Crystal & System & Method & Remark & Indium-115 quadrupolar coupling C_Q [MHz] \\
\hline
amorphous InGaZnO$_{4}$ & In atom (bonded to 6 O; 3.16 Å from the defect) at an O vacancy holding two H (charge +2; as one H on metal and a hydroxyl; the missing O was bonded to 3 In and 1 Zn; nearest metals In at 2.0 Å, In at 2.3 Å, In at 2.4 Å, Zn at 2.4 Å and Zn at 3.0 Å) & HSE06 on r2SCAN geometries & such values missed their lab check, which had only other elements; a learned potential made the glass & -149 \\